| crystal | symmetry | theory | remark | mixing enthalpy with respect to Fm-3m TiC and Fm-3m TiN [meV atom⁻¹] |
|---|---|---|---|---|
| Ti2CN | P4/mmm | revPBE | doubtful: it includes the strain energy of another functional's geometry | -38.02 |